Formula & System & Method & Remark & ¹¹⁵In NQCC (C_Q) [MHz] \\
\hline
amorphous InGaZnO4 with a low mass density of 4.75 g cm⁻³ & In atom (bonded to 5 O; 3.63 Å from the defect) at interstitial H (charge -1; as a hydroxyl; nearest metals Zn at 2.5 Å, Zn at 2.5 Å, Zn at 3.2 Å, Ga at 3.6 Å and In at 3.6 Å) & HSE06 on r2SCAN geometries & such values missed their lab check, which had only other elements; a learned potential made the glass; metals trap two of the electrons, and in HSE06 such forms are almost never as stable as charge +1 & 383 \\